Calculated properties

Within rev-vdW-DF2//r2SCAN+rVV10, the reaction Ti(NMe2)4 → Ti(NMe2)3* + NMe2* (Ti(NMe2)4 = tetrakis(dimethylamido)titanium) on pristine W(110) (slab cell with a surface area of 1.13 nm²) (remark: not checked against measurements) is found to have a reaction energy from the separated reactants to the adsorbed products of -2.97 eV.

the formation of Mo(NH3)(CO)3* and CO* from Mo(NH3)(CO)4* on the Mo/N-terminated (001) facet of β-phase Mo2N was studied in r2SCAN+rVV10//rev-vdW-DF2 (remark: this method puts whole depositions too far uphill), where its reaction energy at infinite separation of the adsorbed species equals -0.29 eV.

Within rev-vdW-DF2, CH3C(CH)C(CH)CH3(ads) → CH3C(C)C(CH)CH3(ads) + H(ads) on the Ru(10-11) surface (remark: not checked against measurements) is found to have a reaction energy at infinite separation of the adsorbed species of -0.65 eV.

The etch step *MoF + *F → MoF2(g) (the Mo is an adatom, and takes F from the terrace) on Mo(110) at a terrace loading of 3.6 F/nm² (A = 1.12 nm² per surface cell) was studied in r2SCAN+rVV10 (remark: not checked against measurements), where its ΔE_rxn before desorption of the products equals 0.25 eV and its reaction energy, final state the adsorbed product in its most stable form found equals -0.17 eV.